Compound; Space group; Case; Theory; Remark; Result
3C-SiC; F-43m; B on Si's site, charge -1, no free-carrier scattering, 1e20 defects/cm³; PBEsol (partly with r2SCAN force constants) + T-matrix and Boltzmann transport; "the same calculation in r2SCAN missed its lab check on dopants that give free carriers; the defect's scattering is probably a little low"; "average inverse relaxation time for phonon-defect scattering at 2 THz (force-constant change ΔK only) 0.0038 ns⁻¹; average inverse relaxation time for phonon-defect scattering at 3 THz (force-constant change ΔK only) 0.028 ns⁻¹; average inverse relaxation time for phonon-defect scattering at 4 THz (force-constant change ΔK only) 0.14 ns⁻¹; average inverse relaxation time for phonon-defect scattering at 6 THz (force-constant change ΔK only) 1.1 ns⁻¹; average inverse relaxation time for phonon-defect scattering at 8 THz (force-constant change ΔK only) 6.3 ns⁻¹; average inverse relaxation time for phonon-defect scattering at 12 THz (force-constant change ΔK only) 25 ns⁻¹"
cubic diamond (carbon); -; point defect In_C, charge +1, 2 unpaired electrons, no free-carrier scattering, 1e20 defects/cm³; PBEsol (partly with r2SCAN force constants) + T-matrix and Boltzmann transport; "the same calculation in r2SCAN missed its lab check on dopants that give free carriers; leaves out scattering by the defect's spin or reorientation; rough, as its spin state depends on the k-points"; "average inverse relaxation time for phonon-defect scattering at 4 THz (force-constant change ΔK only) 2.2 ns⁻¹; average inverse relaxation time for phonon-defect scattering at 6 THz (force-constant change ΔK only) 14 ns⁻¹; average inverse relaxation time for phonon-defect scattering at 8 THz (force-constant change ΔK only) 67 ns⁻¹; average inverse relaxation time for phonon-defect scattering at 12 THz (force-constant change ΔK only) 320 ns⁻¹; average inverse relaxation time for phonon-defect scattering at 16 THz (force-constant change ΔK only) 230 ns⁻¹; average inverse relaxation time for phonon-defect scattering at 24 THz (force-constant change ΔK only) 120 ns⁻¹"
indium gallium zinc oxide; R3m, no. 160; point defect Sc_In, ordered model, neutral, 1e20 defects/cm³; HSE06 (partly with r2SCAN force constants) + T-matrix and Boltzmann transport; "the same calculation in r2SCAN missed its lab check; the real, disordered material conducts heat much less well"; "average inverse relaxation time for phonon-defect scattering at 0.5 THz (force-constant change ΔK only) 0.00018 ns⁻¹; average inverse relaxation time for phonon-defect scattering at 1 THz (force-constant change ΔK only) 0.0027 ns⁻¹; average inverse relaxation time for phonon-defect scattering at 1.5 THz (force-constant change ΔK only) 0.017 ns⁻¹; average inverse relaxation time for phonon-defect scattering at 2 THz (force-constant change ΔK only) 0.081 ns⁻¹; average inverse relaxation time for phonon-defect scattering at 3 THz (force-constant change ΔK only) 14 ns⁻¹; average inverse relaxation time for phonon-defect scattering at 4 THz (force-constant change ΔK only) 8.3 ns⁻¹"
B3 aluminum arsenide; -; substitutional vanadium on the Al site, neutral, 2 unpaired electrons, 1e20 defects/cm³; r2SCAN + T-matrix and Boltzmann transport; "this method missed its lab check; leaves out scattering by the defect's spin or reorientation"; "average inverse relaxation time for phonon-defect scattering at 0.5 THz (force-constant change ΔK only) 0.010 ns⁻¹; average inverse relaxation time for phonon-defect scattering at 1 THz (force-constant change ΔK only) 0.18 ns⁻¹; average inverse relaxation time for phonon-defect scattering at 1.5 THz (force-constant change ΔK only) 1.1 ns⁻¹; average inverse relaxation time for phonon-defect scattering at 2 THz (force-constant change ΔK only) 4.4 ns⁻¹; average inverse relaxation time for phonon-defect scattering at 3 THz (force-constant change ΔK only) 25 ns⁻¹; average inverse relaxation time for phonon-defect scattering at 4 THz (force-constant change ΔK only) 19 ns⁻¹"
bixbyite indium oxide; -; point defect Fe_In, S6-symmetric In site, neutral, 5 unpaired electrons, 1e20 defects/cm³; HSE06 (partly with r2SCAN force constants) + T-matrix and Boltzmann transport; "the same calculation in r2SCAN missed its lab check; leaves out scattering by the defect's spin or reorientation"; "average inverse relaxation time for phonon-defect scattering at 0.5 THz (force-constant change ΔK only) 0.0012 ns⁻¹; average inverse relaxation time for phonon-defect scattering at 1 THz (force-constant change ΔK only) 0.020 ns⁻¹; average inverse relaxation time for phonon-defect scattering at 1.5 THz (force-constant change ΔK only) 0.11 ns⁻¹; average inverse relaxation time for phonon-defect scattering at 2 THz (force-constant change ΔK only) 0.44 ns⁻¹; average inverse relaxation time for phonon-defect scattering at 3 THz (force-constant change ΔK only) 6.6 ns⁻¹; average inverse relaxation time for phonon-defect scattering at 4 THz (force-constant change ΔK only) 23 ns⁻¹"
wurtzite aluminum nitride; P63mc, no. 186; point defect Ni_i, neutral, 1e20 defects/cm³; PBEsol (partly with r2SCAN force constants) + T-matrix and Boltzmann transport; the same calculation in r2SCAN missed its lab check; "average inverse relaxation time for phonon-defect scattering at 2 THz (force-constant change ΔK only) 0.15 ns⁻¹; average inverse relaxation time for phonon-defect scattering at 3 THz (force-constant change ΔK only) 0.91 ns⁻¹; average inverse relaxation time for phonon-defect scattering at 4 THz (force-constant change ΔK only) 3.4 ns⁻¹; average inverse relaxation time for phonon-defect scattering at 6 THz (force-constant change ΔK only) 32 ns⁻¹; average inverse relaxation time for phonon-defect scattering at 8 THz (force-constant change ΔK only) 100 ns⁻¹; average inverse relaxation time for phonon-defect scattering at 12 THz (force-constant change ΔK only) 170 ns⁻¹"
alpha-Al2O3; R-3c; P on O's site, charge +5, P relaxed off the site, like an interstitial beside a vacancy, no free-carrier scattering, 1e20 defects/cm³; HSE06 (partly with r2SCAN force constants) + T-matrix and Boltzmann transport; "the same calculation in r2SCAN missed its lab check on dopants that give free carriers; the defect's scattering is probably a little low"; "average inverse relaxation time for phonon-defect scattering at 2 THz (force-constant change ΔK only) 5.1 ns⁻¹; average inverse relaxation time for phonon-defect scattering at 3 THz (force-constant change ΔK only) 30 ns⁻¹; average inverse relaxation time for phonon-defect scattering at 4 THz (force-constant change ΔK only) 180 ns⁻¹; average inverse relaxation time for phonon-defect scattering at 6 THz (force-constant change ΔK only) 380 ns⁻¹; average inverse relaxation time for phonon-defect scattering at 8 THz (force-constant change ΔK only) 330 ns⁻¹; average inverse relaxation time for phonon-defect scattering at 12 THz (force-constant change ΔK only) 320 ns⁻¹"
periclase (magnesium oxide); -; point defect Pb_Mg, neutral, 1e20 defects/cm³; PBEsol (partly with r2SCAN force constants) + T-matrix and Boltzmann transport; the same calculation in r2SCAN missed its lab check; "average inverse relaxation time for phonon-defect scattering at 2 THz (force-constant change ΔK only) 0.40 ns⁻¹; average inverse relaxation time for phonon-defect scattering at 3 THz (force-constant change ΔK only) 2.3 ns⁻¹; average inverse relaxation time for phonon-defect scattering at 4 THz (force-constant change ΔK only) 9.7 ns⁻¹; average inverse relaxation time for phonon-defect scattering at 6 THz (force-constant change ΔK only) 140 ns⁻¹; average inverse relaxation time for phonon-defect scattering at 8 THz (force-constant change ΔK only) 130 ns⁻¹; average inverse relaxation time for phonon-defect scattering at 12 THz (force-constant change ΔK only) 200 ns⁻¹"